isolated neutral Y–Sn diatomic system, lowest electronic state found, positive if the Sn end is positive | scalar-relativistic r²SCAN | dipole moment function μ(R) at R = 2.2 Å: -4.12 D | dipole moment function μ(R) at R = 2.4 Å: -3.29 D | dipole moment function μ(R) at R = 2.6 Å: -3.79 D
isolated neutral S–Xe diatomic system, lowest electronic state found, positive if the Xe end is positive | scalar-relativistic r²SCAN | dipole moment function μ(R) at R = 1.2 Å: 0.14 D | dipole moment function μ(R) at R = 1.3 Å: 0.42 D | dipole moment function μ(R) at R = 1.4 Å: 0.86 D | dipole moment function μ(R) at R = 1.5 Å: 1.35 D | dipole moment function μ(R) at R = 1.6 Å: 1.85 D | dipole moment function μ(R) at R = 1.8 Å: 2.71 D